Calculated properties

alpha-quartz-type boron arsenate, C_O, 6c site (0.13, 0.72, 0.29) by r2SCAN with HSE06 band edges (remark: further charges may be stable) => number of unpaired spins in charge state +4 0.00, number of unpaired spins in charge state +2 0.00, number of unpaired spins in charge state 0 0.00, number of unpaired spins in charge state -1 1, number of unpaired spins in charge state -2 0.00
Sc2SeS2 (Immm), interstitial H, in the growth that favours it most by r2SCAN with HSE06 band edges => formation energy with the Fermi level at midgap 1.04 eV
PbAlO(BO3) (Pnma), (0 0 1) facet, outermost layer O, subsurface Pb, B, 2 O, O and 2 Al, from the bulk band edges by DFT (r2SCAN) => valence band maximum below the vacuum level 7.29 eV
Pb4ZrTi3O12 (I4mm), (310) surface, ending in half a plane of O over Pb2Ti2O2, from the bulk band edges by hybrid DFT (HSE06) => valence band maximum below the vacuum level 6.52 eV
LaB2C2 (P4/mbm), (1 0 0) facet, outermost layer a half-occupied layer of La, subsurface B by DFT (r2SCAN) => outward shift δz of outer La atoms with respect to mid-slab -0.14 Å
hafnium molybdate (HfMo2O8) (P-31c), Nb_Hf, Wyckoff position 4f (1/3, 2/3, 0.03) by r2SCAN+rVV10 with HSE06 band edges => ZPL energy for hole capture by the 0 charge state 3.54 eV, lattice reorganization energy λ (h⁺ capture, initial q = 0) 0.40 eV, mean energy of the phonons coupled to hole capture by a centre of charge 0 108 meV, lower-bound estimate of the Huang–Rhys parameter S for hole trapping in charge state 0 3.7, classical barrier for nonradiative hole capture in charge state 0 6.14 eV, vertical emission energy for radiative hole capture by the 0 state 3.14 eV
Mg2HgCdS4 (I-42m), In_Cd by DD-RSH-CAM => (+/0) level relative to the valence band maximum 3.24 eV, donor ionization energy (+/0) 0.04 eV
theta-aluminum(III) oxide, (1 0 0) facet, outermost layer O, subsurface AlO, from the bulk band edges by DFT (r2SCAN) => valence band maximum below the vacuum level 7.03 eV